optB86b-vdW run on RuNi3Si4 in No. 146, neutral nickel-on-silicon antisite (next to 5 Ni, 2 Ru and 6 Si), 32-atom supercell, elemental reference states (remark: doubtful: it includes the strain energy of another functional's geometry) finished: defect formation energy = -0.23 eV
vdW-DF3-opt2 run on Ba2CdBi2 in Cmc21, (100) surface, 10.0 Å film finished: conduction band minimum below the vacuum level = 3.48 eV
HSE06 run on Ni2Sn3 in No. 194, (0001) surface plane, 18.5 Å thick layer finished: work function = 3.88 eV
SevenNet-0 (machine-learned potential) run on DyFe4Si2 in No. 136, (100) surface plane, 3.5 Å thick layer finished: γ_surf = 2.22 J/m^2
LDA run on CoNi3Cu2 in No. 99 finished: mean density of states in a window of roughly ±0.2 eV centred on EF = 1.216 states/eV per atom, spin polarization near the Fermi level = -64.26 %, highest spin magnetic moment among all atomic sites = 1.597 μ_B
r2SCAN+rVV10 run on CoSe in No. 164, neutral hydrogen in an interstitial position, 36 atoms/cell finished: mean density of states in a window of roughly ±0.4 eV centred on EF = 0.903 states/eV per atom
r2SCAN run on MgYAu2 in P4/mmm finished: compression modulus = 87 GPa
PET-MAD-S 1.6 (machine-learned potential) run on RbCuFCl2 in No. 140 finished: E_form = -1.64 eV per atom
LDA run on Sc3AsS2 in Immm finished: mean density of states in a window of roughly ±0.4 eV centred on EF = 0.462 states/eV per atom
MACE-MPA-0 (machine-learned potential) run on NaBi2NbO6 in No. 14 finished: E_form = -1.96 eV per atom
r2SCAN+D3(BJ) run on Cs2MoOBr5 in No. 107 finished: net magnetization = 0.11 μ_B/atom
r2SCAN+SOC run on IrAu8 in I4/mmm, (110) surface, 18.2 Å film finished: calculated energy gap = 0.00 eV
HSE06 run on TiPdIn, (10-10)-oriented film, thickness: approx. 8 Å (remark: doubtful: the average over energy may be far from the value at the Fermi level itself, and can even change the other way) finished: mean density of states in a window of roughly ±0.2 eV centred on EF = 0.783 states/eV per atom
SG4 run on V3Ni5 in No. 55 finished: mean density of states in a window of roughly ±0.4 eV centred on EF = 1.062 states/eV per atom
r2SCAN run on CuGePS in No. 160 finished: a = 3.747 Å, unit-cell parameter c = 18.46 Å, mass per unit volume = 4.420 g/cm³, mean NN distance = 2.215 Å, minimum nearest-neighbour distance = 2.210 Å
PBEsol run on NaInSeTe in No. 9 finished: calculated width of the largest electronic gap close to EF = 1.305 eV, calculated energy of the lowest unoccupied state relative to the highest occupied state = 1.305 eV